HfO2 in Pca21, Sc on Hf's site next to Si on Hf's site, charge 0, spin 1/2, about C1 symmetry, nucleus: Hf with 7 O at 2.01 to 2.65 Å, 2.65 Å from the atom with the most spin, mean of 2 alike
functional: hybrid DFT (HSE06)
remark: a lower, rearranged state exists; the electron may be partly the host's own; the isotropic part lacks core polarization
principal ¹⁷⁷Hf hyperfine value (smallest in size): -5.47 MHz
principal ¹⁷⁷Hf hyperfine value (middle in size): -5.84 MHz
principal ¹⁷⁷Hf hyperfine value (largest in size): -6.09 MHz